Computed values

otherwise H-covered Si(001)-2×1, with one C atom in the nearest like top site that isn't bonded to the site, reaction Cl* + H* → HCl(g) (recombinative desorption) at neighbouring atoms of two dimers in one row (Si-Cl and Si-H), 2.36 nm² cell by HSE06-D3(BJ)//r2SCAN+rVV10 (remark: r2SCAN+rVV10 missed its lab check on barriers; a lower path may exist) => activation barrier 2.97 eV, reverse barrier (from the adsorbed products) 0.10 eV, overall barrier (largest rise from any state to a later one, desorption included) 3.12 eV
amorphous InGaZnO4 cooled from the melt at 270 K/ps, In atom (with a share of the trapped electrons; neighbours O at 1.99, 2.20 and 2.21 Å; nearest metal Zn at 2.53 Å; 4.02 Å from the defect) at interstitial H (charge -1; as a hydroxyl; nearest metals Zn at 2.1 Å, Ga at 2.3 Å, Ga at 2.5 Å, In at 2.9 Å and In at 3.2 Å) by HSE06 ΔSCF on r2SCAN geometries (remark: not checked against measurements; a learned potential made the glass; metals trap two of the electrons, and in HSE06 such forms are almost never as stable as charge +1; includes a lasting rearrangement of the glass; without the cell's charged background, about 0.2 eV higher per unit of positive charge) => core-level In 3d binding-energy shift (relative to its element's mean in the defect-free film) -0.06 eV
amorphous In-Ga-Zn oxide (In:Ga:Zn = 3:1:2), In atom (neighbours O at 2.02, 2.15, 2.23 and 2.45 Å; nearest metal In at 3.21 Å; 1.73 Å from the defect) with the most spin in its sphere at an O vacancy (charge +1; the missing O was bonded to 2 In, 1 Ga and 1 Zn; nearest metals In at 1.7 Å, In at 1.9 Å, Ga at 2.2 Å, Zn at 3.0 Å and Ga at 3.4 Å) by r²SCAN (remark: not checked against measurements; a learned potential made the glass; it may ionize in a larger cell; this method's Ga and In couplings were 30 to 70% too small in two measured radicals; the isotropic part lacks core polarization; this form is never the stable one in HSE06) => isotropic ¹¹⁵In hyperfine coupling 3058 MHz, principal ¹¹⁵In hyperfine value (smallest in size) 2987 MHz, principal ¹¹⁵In hyperfine value (middle in size) 2996 MHz, principal ¹¹⁵In hyperfine value (largest in size) 3191 MHz
reaction Cu(cyclo[CH2CH2CHCHCH2CHCHCH])(hfac)* → Cu(hfac)* + cyclo[CH2CH2CHCHCH2CHCHCH]* on Cu(111), hfac: hexafluoroacetylacetonate by harmonic transition-state theory on r2SCAN+rVV10//rev-vdW-DF2 (remark: the same calculation in rev-vdW-DF2 missed its lab check on barriers; no saddle, as the path falls straight to the products) => log10 of the forward rate constant in s⁻¹ (200 °C) 11.2, log10 of the forward rate constant in s⁻¹ (300 °C) 11.6, log10 of the forward rate constant in s⁻¹ (400 °C) 11.9, log10 of the backward rate constant in s⁻¹ (300 °C, per site at unit coverages) 13.1
clean (110) surface of molybdenum, reaction C4H10O3P* + H2O → BuPO3H2 + OH* at a full inhibitor layer of butylphosphonic acid (bound by BuPO3H2 → PC4H10O3* + ½ H2; 5.9 per nm²), A = 1.54 nm² per cell by r2SCAN+rVV10 (remark: this method missed its lab check on layers' densities and losses; a higher saddle may lie on the way; includes a rearrangement of the surface; other bonds change too) => activation barrier (from the adsorbed state) 0.72 eV
N2 adsorbed on the bare (0001) facet of Co, 1.19 intact molecules per nm² by vdW-DF2 (remark: the same calculation in r2SCAN+rVV10 missed its lab check) => adsorption energy (negative if bound) -0.28 eV
subsurface interstitial O under the Ni/Si-terminated NiSi(111) surface, axes b < a < c, 1.3 O atoms/nm², most stable site up to 2.15 Å deep by BEEF-vdW on rescaled rev-vdW-DF2 geometries (remark: the same calculation in rev-vdW-DF2 missed its lab check on pure metals; a host atom moved far off its site; metastable, as a structure with a displaced host atom lies over 1 eV lower) => absorption energy (O taken from gaseous H2O minus H2, negative if exothermic) 2.33 eV, energy relative to O on the surface 3.58 eV
the aqueous cleavage of the Ga-N bond of Ga(OH)2(H2O)-NHGa(OH)2(H2O) (a cluster model of GaN) by H2PO4⁻, 3 further explicit waters, etchant at 1 mol/L, a path on which the metal first binds the new group by ωB97M-V/C-PCM//B3LYP-D4 (remark: this method missed its lab check; the metal has fewer neighbors than in many solids, so may react far more easily than its film; the metal may hold too few waters; ωB97M-V's barriers on metals are below measured ones; forms with a further bridge, which can be much lower, were left out) => Gibbs energy barrier at 25 °C (largest rise from the reactants or any minimum reached first) 42.5 kJ/mol, log10 of the Eyring rate per bond in s⁻¹ (25 °C, 1 mol/L of etchant) 5.4
α-In2Se3-like monolayer In2S3, at +4% biaxial strain, uniform polarization reversal at fixed lattice, starting with the fourfold metal below and sixfold above, s is the path length over all atoms by r2SCAN+rVV10 (remark: not checked against measurements) => electrostatic potential step at s = 0.29 Å (vacuum above minus below) -1.56 V, electrostatic potential step at s = 0.59 Å (vacuum above minus below) -1.47 V, electrostatic potential step at s = 0.9 Å (vacuum above minus below) -1.37 V, electrostatic potential step at s = 1.2 Å (vacuum above minus below) -1.23 V, electrostatic potential step at s = 1.5 Å (vacuum above minus below) -1.02 V, electrostatic potential step at s = 1.82 Å (vacuum above minus below) -0.75 V
a-HfO2 slab with 6.7 surface OH per nm², reaction Hf(NEtMe)4 → HfC12H32N4(H)* (in which the surface's O-H bond parts, with what it took from the surface in brackets; Hf(NEtMe)4 = tetrakis(ethylmethylamido)hafnium) at a full inhibitor layer of aniline (bound by aniline + OH* → C6H6N* + H2O; 4.2 per nm²), less one molecule per cell,, 10 Pa gas pressure, 1.19 nm² cell by transition-state theory on HSE06-D3(BJ)//r2SCAN+rVV10 (remark: not checked against measurements; crowded by its periodic images; one patch of a glass that a learned potential made; the product can fall back, so it assumes a further step that takes 1 s; with estimated vibrations) => log10 of the net rate per site in s⁻¹, ignoring competing reactions (150 °C) -6.6, log10 of the net rate per site in s⁻¹, ignoring competing reactions (250 °C) -9.2, log10 of the net rate per site in s⁻¹, ignoring competing reactions (350 °C) -11.0
amorphous In-Ga-Zn oxide (In:Ga:Zn = 3:1:1), Zn atom (bonded to 4 O; 2.66 Å from the defect) at interstitial H (charge -1; as a hydroxyl; nearest metals In at 2.5 Å, Zn at 2.7 Å, In at 2.7 Å, In at 2.8 Å and Zn at 3.1 Å) by r²SCAN (remark: such values missed their lab check; a learned potential made the glass; it may ionize in a larger cell; metals trap two of the electrons, and in HSE06 such forms are almost never as stable as charge +1) => quadrupole coupling C_Q of ⁶⁷Zn 21.6 MHz, field-gradient asymmetry η 0.68
gas-phase dissociative ionization e⁻ + TaCl3(NEtMe) → TaCl3 + NEtMe⁺ (rearranged) + 2 e⁻ by B2GP-PLYP-D3(BJ)//ωB97X-D3(BJ) (remark: not checked against measurements; a ground state's spin is unsure) => thermochemical threshold energy at 0 K 9.17 eV
a-In-Ga-O (cation ratio In:Ga = 2:1), In atom (with a share of the trapped electrons; neighbours O at 2.05, 2.25 and 2.35 Å; H at 2.23 Å; nearest metal In at 2.91 Å; 1.71 Å from the defect) at an O vacancy holding one H (charge -1; as H on metal; the missing O was bonded to 3 In and 1 Ga; nearest metals In at 1.7 Å, Ga at 2.2 Å, In at 2.2 Å, Ga at 2.5 Å and Ga at 3.5 Å) by HSE06 ΔSCF on r2SCAN geometries (remark: not checked against measurements; a learned potential made the glass; metals trap two of the electrons, and in HSE06 such forms are almost never as stable as charge +1; without the cell's charged background, about 0.2 eV higher per unit of positive charge) => core-level In 3d binding-energy shift (relative to its element's mean in the defect-free film) -0.12 eV
surface reaction CCHCCHCH(C)O* + O* ⟶ CCHCCCH(C)O* + OH* on the Ru(10-15) slab by harmonic transition-state theory on r2SCAN+rVV10//rev-vdW-DF2 (remark: the same calculation in rev-vdW-DF2 missed its lab check on barriers) => log10 of the forward rate constant in s⁻¹ (200 °C, per site at unit coverages) -5.3, log10 of the forward rate constant in s⁻¹ (300 °C, per site at unit coverages) -2.0, log10 of the forward rate constant in s⁻¹ (400 °C, per site at unit coverages) 0.4, log10 of the backward rate constant in s⁻¹ (300 °C, per site at unit coverages) 0.1
HfF2⁻ + Cl dissociation channel of electron attachment to an isolated HfF2Cl molecule by r2SCAN-D4//ωB97X-D3(BJ) (remark: not checked against measurements) => thermochemical threshold energy at 0 K 4.52 eV
amorphous In-Ga oxide (In:Ga = 1:5), Ga atom (bonded to 5 O at 1.87 to 1.97 Å), defect-free, quenched sample 1 by r²SCAN (remark: such values missed their lab check; a learned potential made the glass) => quadrupole coupling C_Q of ⁷¹Ga 10.6 MHz, field-gradient asymmetry η 0.53
α-Al2O3 (space group R-3c), interstitial Co, net spin 2 μB at charge +1 and 1 μB at charge 0 by r²SCAN (remark: one charge is never the lowest (negative U); such energies were too low in their lab check) => vertical photoionization energy (electron release from charge 0) 3.28 eV, vertical emission energy if radiative (hole capture at charge 0) 3.87 eV
Σ93 (825)[11-2] symmetric tilt grain boundary in fcc Ir by r²SCAN (remark: not checked against measurements) => work of separation to the crystal's plain, relaxed faces 4.58 J/m², work of cleaving the perfect crystal on the boundary's planes 6.43 J/m²
gas-phase dissociative electron attachment e⁻ + Ga(Me-amd) → Ga⁻ + Me-amd, Me-amd: N,N'-dimethylacetamidinato by CCSD(T)//ωB97X-D3(BJ) (remark: not checked against measurements; an atom's spin-orbit lowering may be too small) => thermochemical threshold energy at 0 K 3.45 eV
wurtzite ZnO, nitrogen at the oxygen position paired with copper at the zinc position, charge 0, spin 1, about C1 symmetry, nucleus: O with 4 Zn at 1.96 to 1.99 Å, 3.72 Å from the atom with the most spin by r2SCAN on HSE06 geometries => quadrupole coupling eQVzz/h of ¹⁷O -0.40 MHz, net spin on the atom (in its Voronoi cell) 0.022 electrons
cleavage of the ZrF4–AsH3 bond in gas-phase ZrF4(AsH3) by ωB97M-V//ωB97X-D3(BJ) (remark: not checked against measurements) => bond dissociation energy at 0 K 0.28 eV
the gas-phase dissociative ionization e⁻ + TiI → Ti + I⁺ + 2 e⁻ by r2SCAN-D4//ωB97X-D3(BJ) (remark: not checked against measurements; includes a large, rough spin-orbit shift; a ground state's spin is unsure) => thermochemical threshold energy at 0 K 14.13 eV
α-quartz SiO2, boron at the silicon position, charge -1, atom: O with 1 B at 1.47 Å and 1 Si at 1.58 Å, 1.5 Å from the defect by HSE06 ΔSCF on r2SCAN geometries (remark: such values missed their lab check) => core-level O 1s binding-energy shift (relative to the perfect crystal) -2.15 eV
polar orthorhombic ZrO2 (space group 29) with cation-site La at 12.5% and compensating O vacancies on 3.12% of the O sublattice, (111) thin film under 0% epitaxial strain, equal biaxial, one Zr28La4O62 SQS supercell, single-domain, Cartesian 1 along the longest lattice vector of the polar cell, 3 along +P with fluorite as the zero of polarization by r²SCAN (remark: not checked against measurements; the polar phase is strongly distorted) => piezoelectric constant d33,f of a clamped film (along its normal) -0.25 pm/V
an isolated pair of neutral V and Lu atoms, lowest electronic state found, relative to the separate atoms by scalar-relativistic CCSD(T) (remark: not checked against measurements) => interaction energy (0.8 Å apart) 353.8 eV, interaction energy (0.9 Å apart) 205.5 eV, interaction energy (1 Å apart) 123.1 eV, interaction energy (1.1 Å apart) 75.80 eV, interaction energy (1.2 Å apart) 47.42 eV, interaction energy (1.3 Å apart) 29.30 eV
amorphous In-Ga oxide (In:Ga = 3:1), In atom (bonded to 5 O; 3.19 Å from the defect) at interstitial H (charge +1; as a hydroxyl; nearest metals In at 2.7 Å, In at 2.8 Å, In at 2.8 Å, Ga at 3.0 Å and In at 3.2 Å) by r²SCAN (remark: not checked against measurements; a learned potential made the glass; includes a lasting rearrangement of the glass; without the cell's charged background, about 0.2 eV higher per unit of positive charge; with the core hole its sign may differ) => initial-state In 1s binding-energy shift (relative to its element's mean in the defect-free film) 0.14 eV, initial-state In 1s binding-energy shift (relative to the same atom without the defect) -0.01 eV
O vacancy binding two H atoms in amorphous In-Ga-Zn-O (In:Ga:Zn = 1:1:4) by r²SCAN (remark: a learned potential made the glass; not checked against measurements; the RPA puts such levels lower in energy) => standard deviation over sites of the transition level (+2/0) 0.23 eV, standard deviation over sites of the transition level (+2/0, after any downhill hop at each charge) 0.24 eV
Ni(Me-amd) adsorbed on Al/Ni-terminated NiAl(110) precovered with 4.3 CN per nm², 0.94 nm² cell, Me-amd: N,N'-dimethylacetamidinate by rev-vdW-DF2 (remark: the surface itself rearranges; the search may have missed a lower arrangement of the layer) => net Bader charge on the adsorbate -0.67 e, work function change on adsorption -0.74 eV, highest harmonic wavenumber of the adsorbate 3070 cm-1
neutral N atom interacting with a neutral In atom in vacuum, lowest electronic state found, interaction energy divided by the bare nuclear Coulomb repulsion by scalar-relativistic r2SCAN (remark: not checked against measurements) => screening function (0.15 Å apart) 0.341, screening function (0.2 Å apart) 0.265, screening function (0.25 Å apart) 0.206, screening function (0.3 Å apart) 0.162, screening function (0.35 Å apart) 0.130, screening function (0.4 Å apart) 0.106
niobium-doped R3m InGaZnO4 with a dopant concentration of 3.1×10²¹ cm⁻³ (25% of the gallium sites), non-SOC calculation, crystal with distinct Ga and Zn layers, ordered array of charge-neutral dopants, local symmetry Cs, undoped lattice constants from r2SCAN by HSE06 on r2SCAN geometries (remark: not checked against measurements) => computed band gap of the undoped host 2.996 eV
neutral Br atom interacting with a neutral Cs atom in vacuum, lowest electronic state found, relative to the separated-atom limit by scalar-relativistic PBE0 (remark: not checked against measurements) => interaction energy (2.2 Å apart) 0.382 eV, interaction energy (2.4 Å apart) -2.082 eV, interaction energy (2.6 Å apart) -3.336 eV
39-degree asymmetric boundary where the (2 -1 2) face of one C11b WSi2 grain meets the (3 -7 14) face of another by r²SCAN (remark: a lower structure may exist) => excess volume per area 0.43 Å, shortest Si-Si distance 2.30 Å, shortest Si-W distance 2.38 Å, shortest W-W distance 2.78 Å